First-principles data

P substituting for Mo at the (114)[1-10] symmetric tilt grain boundary in C11b MoSi2, substituting for Mo 1.1 Å from the boundary plane, one solute atom per 0.81 nm² | r2SCAN (remark: not checked against measurements; the solute relaxes over 1 Å off that site) | segregation energy E_seg (zero: solute substituting in bulk MoSi2, negative: bound) -1.74 eV
B substituting for Si at the coincidence interface of tetragonal MoSi2(110) with Ti-terminated TiN(111), substituting on the most compressed Si site, one solute atom per 0.71 nm², matched at 4:9 surface cells, rotated by 0.1°, TiN strained by 0.9% and 0.6% | r2SCAN (remark: not checked against measurements; an idealized interface, with no sites tried inside the TiN) | segregation energy E_seg (zero: solute substituting in bulk MoSi2, negative: bound) -0.96 eV